Simulation summary

Crystal  Case  Functional  Density of states within about 0.2 eV of the Fermi level [states/eV per atom]
lanthanum monotelluride  (001)-oriented film, roughly 10 Å in thickness, outermost La sites occupied by Y  PBEsol  0.540
FeB-type titanium monosilicide  -  PBEsol  0.296